Simulation summary

* pristine Ir(111), ordered monolayer of the alcohol C10H5F17O (R-OH → RO* + ½ H2, R = 1H,1H,2H,2H-perfluorodecyl), areal density 2.62 nm⁻², 1-molecule supercell: BEEF-vdW on rev-vdW-DF2 geometries (remark: not checked against measurements) surface work function prior to functionalisation 5.72 eV